At the CHGNet 0.3.0 (machine-learned potential) level, Cd2Ge3O8 (C2/m, monoclinic) (+2.4% [100] uniaxial strain) shows a cell volume per atom of 12.0 Å^3/atom.
At the PET-OMat-S (machine-learned potential) level, Cr2Au5Si (chromium gold silicide) (Pbam, orthorhombic) (remark: not the ground state) shows a VRH shear modulus G of 28.24 GPa, a VRH Young's modulus of 78.30 GPa, a Poisson's ratio ν_H in the Hill approximation of 0.386, a longitudinal sound speed in the polycrystalline material of 3.338 km s⁻¹, a shear sound speed (polycrystalline) of 1.437 km s⁻¹ and a Debye temperature (elastic) of 188.2 K.
According to DFT-PBEsol, Na2ZnSnSe4 (I-42m) has a cell volume per atom of 23.4 Å^3/atom.
At the DD-RSH-CAM level, copper(I) dicyanamide (Pnma, orthorhombic) shows a computed smallest direct gap of 5.747 eV.
At the DFT-PBEsol level, Zr3Pt2NiSi3 (zirconium platinum nickel silicide) (Imm2, orthorhombic) shows an E_form of -0.99 eV per atom.
According to DFT-r2SCAN, intermetallic ScCr5 (C2/m, monoclinic) has a Debye temperature (elastic) of 467.8 K.
According to MACE-MPA-0 (machine-learned potential), HfW2C2 (hafnium tungsten carbide) (R-3m, rhombohedral) has a lowest Γ-point phonon frequency excluding acoustic modes (imaginary reported as negative) of 70.92 cm⁻¹.
According to GFN1-xTB (tight binding), ordered Si0.5Ge0.3Sn0.2 (Cm, monoclinic) (+0.75% [001] uniaxial strain) has a cell volume per atom of 24.3 Å^3/atom.